Ga<sub>9</sub>Sc<sub>2</sub>Zn in #123
functional: r²SCAN
Sc 3d contribution to N(E<sub>F</sub>) in states per eV per Sc atom: 0.56
Zn 3d contribution to N(E<sub>F</sub>) in states per eV per Zn atom: 0.020
Ga 4s contribution to N(E<sub>F</sub>) in states per eV per Ga atom: 0.12
Ga 4p contribution to N(E<sub>F</sub>) in states per eV per Ga atom: 0.25

Bi<sub>3</sub>CLa<sub>6</sub> in #14
functional: r2SCAN+rVV10
La 5d contribution to N(E<sub>F</sub>) in states per eV per La atom: 0.75
La 4f contribution to N(E<sub>F</sub>) in states per eV per La atom: 0.067
C 2p contribution to N(E<sub>F</sub>) in states per eV per C atom: 0.099
Bi 6s contribution to N(E<sub>F</sub>) in states per eV per Bi atom: 0.008
Bi 6p contribution to N(E<sub>F</sub>) in states per eV per Bi atom: 0.092

Ba2Pt4Ge3Sb in P-4m2
functional: r²SCAN
Ba 5d contribution to N(E<sub>F</sub>) in states per eV per Ba atom: 0.46
Pt 5d contribution to N(E<sub>F</sub>) in states per eV per Pt atom: 0.34
Ge 4s contribution to N(E<sub>F</sub>) in states per eV per Ge atom: 0.071
Ge 4p contribution to N(E<sub>F</sub>) in states per eV per Ge atom: 0.58
Sb 5s contribution to N(E<sub>F</sub>) in states per eV per Sb atom: 0.042
Sb 5p contribution to N(E<sub>F</sub>) in states per eV per Sb atom: 0.38

Al<sub>2</sub>Au<sub>4</sub>Mg<sub>3</sub> in #12
functional: r²SCAN
Au 5d contribution to N(E<sub>F</sub>) in states per eV per Au atom: 0.058
Al 3p contribution to N(E<sub>F</sub>) in states per eV per Al atom: 0.41

NiTi<sub>2</sub>Zr in #63
functional: r²SCAN
Zr 4d contribution to N(E<sub>F</sub>) in states per eV per Zr atom: 0.57
Ti 3d contribution to N(E<sub>F</sub>) in states per eV per Ti atom: 0.70
Ni 3d contribution to N(E<sub>F</sub>) in states per eV per Ni atom: 0.24

Cu<sub>3</sub>RhSr<sub>4</sub> in #25
functional: r²SCAN
Sr 4d contribution to N(E<sub>F</sub>) in states per eV per Sr atom: 0.50
Rh 4d contribution to N(E<sub>F</sub>) in states per eV per Rh atom: 0.58
Cu 3d contribution to N(E<sub>F</sub>) in states per eV per Cu atom: 0.083

Ag<sub>4</sub>MgSr in #216
functional: r²SCAN
Sr 4d contribution to N(E<sub>F</sub>) in states per eV per Sr atom: 1.34
Ag 4d contribution to N(E<sub>F</sub>) in states per eV per Ag atom: 0.070

C<sub>4</sub>ScTa<sub>2</sub>Zr in #139
functional: r²SCAN
Sc 3d contribution to N(E<sub>F</sub>) in states per eV per Sc atom: 0.10
Zr 4d contribution to N(E<sub>F</sub>) in states per eV per Zr atom: 0.16
Ta 5d contribution to N(E<sub>F</sub>) in states per eV per Ta atom: 0.27
C 2p contribution to N(E<sub>F</sub>) in states per eV per C atom: 0.15

Ba<sub>7</sub>O<sub>2</sub>Sn<sub>3</sub> in #65
functional: r²SCAN
Ba 5d contribution to N(E<sub>F</sub>) in states per eV per Ba atom: 0.15
Sn 5s contribution to N(E<sub>F</sub>) in states per eV per Sn atom: 0.011
Sn 5p contribution to N(E<sub>F</sub>) in states per eV per Sn atom: 0.41
O 2p contribution to N(E<sub>F</sub>) in states per eV per O atom: 0.004

Mn4Co8Ge3Si in R-3m
functional: r²SCAN
Mn 3d contribution to N(E<sub>F</sub>) in states per eV per Mn atom: 0.34
Co 3d contribution to N(E<sub>F</sub>) in states per eV per Co atom: 0.29
Ge 4s contribution to N(E<sub>F</sub>) in states per eV per Ge atom: 0.022
Ge 4p contribution to N(E<sub>F</sub>) in states per eV per Ge atom: 0.16
Si 3p contribution to N(E<sub>F</sub>) in states per eV per Si atom: 0.16

CaMg9Au2 in I41/amd
functional: r²SCAN
Ca 3d contribution to N(E<sub>F</sub>) in states per eV per Ca atom: 0.91
Au 5d contribution to N(E<sub>F</sub>) in states per eV per Au atom: 0.040

BaLaMg<sub>2</sub> in #25
functional: r²SCAN
Ba 5d contribution to N(E<sub>F</sub>) in states per eV per Ba atom: 0.97
La 5d contribution to N(E<sub>F</sub>) in states per eV per La atom: 1.39
La 4f contribution to N(E<sub>F</sub>) in states per eV per La atom: 0.12

CHf<sub>4</sub>Te<sub>5</sub> in #12
functional: r²SCAN
Hf 5d contribution to N(E<sub>F</sub>) in states per eV per Hf atom: 0.66
C 2p contribution to N(E<sub>F</sub>) in states per eV per C atom: 0.049
Te 5s contribution to N(E<sub>F</sub>) in states per eV per Te atom: 0.005
Te 5p contribution to N(E<sub>F</sub>) in states per eV per Te atom: 0.35

YCu2GaSi in I4mm
functional: r²SCAN
Y 4d contribution to N(E<sub>F</sub>) in states per eV per Y atom: 0.54
Cu 3d contribution to N(E<sub>F</sub>) in states per eV per Cu atom: 0.095
Ga 4s contribution to N(E<sub>F</sub>) in states per eV per Ga atom: 0.037
Ga 4p contribution to N(E<sub>F</sub>) in states per eV per Ga atom: 0.35
Si 3p contribution to N(E<sub>F</sub>) in states per eV per Si atom: 0.20

HSiSr in #166
functional: r²SCAN
Sr 4d contribution to N(E<sub>F</sub>) in states per eV per Sr atom: 0.21
Si 3p contribution to N(E<sub>F</sub>) in states per eV per Si atom: 0.16
H 1s contribution to N(E<sub>F</sub>) in states per eV per H atom: 0.018

AlB<sub>3</sub>Co<sub>10</sub> in #225
functional: r²SCAN
Co 3d contribution to N(E<sub>F</sub>) in states per eV per Co atom: 1.15
Al 3p contribution to N(E<sub>F</sub>) in states per eV per Al atom: 0.24
B 2p contribution to N(E<sub>F</sub>) in states per eV per B atom: 0.17